First-principles data

Q: What does RPBE + defect scattering theory give for Al3Nb (space group No. 139) (D022 structure) (remark: not checked against measurements; only the initial slope, as a whole at.% may add far less)?
A: The Δρ0 per at.% excess Al, Nb-vacancy-compensated, dilute limit is 140 micro-ohm cm.

Task: estimate the RPBE + defect scattering theory result for Al8Mo3 (space group No. 12) (cell with β = 101°) (remark: not checked against measurements; this defect holds the excess only below a site fraction of about 1e-08 at 400 °C; only the initial slope, as a whole at.% may add far less; may not be converged with the cell's size).
Answer: residual resistivity per at.% of excess Al (dilute limit, with Mo vacancy as the compensating defect, at the 2a Mo site) 274 μΩ cm

Task: estimate the r2SCAN + defect scattering theory result for AuAl (space group P21/m) (cell with β = 92°) (remark: not checked against measurements; this defect holds the excess only below a site fraction of about 3e-05 at 400 °C).
Answer: ρ0 per at.% excess Al (dilute limit, Au vacancy on the 2e Au site, nearest Al neighbor at 2.59 Å) 16.4 micro-ohm cm

Task: estimate the r2SCAN + defect scattering theory result for Al2Ca (space group No. 227) (remark: not checked against measurements).
Answer: dilute-limit residual resistivity increase per at.% of excess Al, off-stoichiometry accommodated by Al antisites on the Ca sublattice 5.82 micro-ohm cm